bilayer of GaSe-type Ga2SSe (S-Ga-Ga-Se from the bottom) on GaS midway between AbbA BaaB and AbbA CbbC stacking, sites labeled bottom to top, uppercase for anions and lowercase for cations, strained to the same lattice parameter / r²SCAN+rVV10 (remark: not checked against measurements) / relative energy with respect to AbbA BaaB stacking 14.93 meV per unit cell / d<sub>int</sub> (distance between the layers' facing atomic planes) 3.301 angstrom / ΔV (top vacuum − bottom vacuum) 215.4 mV